Calculated properties

Compound, Case, Theory, Remark, Distance from the attacked Si to the leaving Si [Å], Distance from the attacked Si to the molecule's Br [Å], Distance from the molecule's Br to the transferred H [Å], Distance from the leaving Si to the transferred H [Å]
a-Si:H with C_H = 10 at.% (simulation cell: H12Si108), "reaction Si-Si + HBr → Si-Br + H-Si of one molecule with one Si-Si bond, at one 2.43 Å bond picked for a low product, with the attacked Si bonded to 4 Si, and the leaving Si to 4 Si at angles of 62°, 91° and 119° to the bond, in the product", r2SCAN+rVV10, a learned potential made the glass; the molecule falls apart with no barrier, 3.48, 2.26, 5.74, 1.50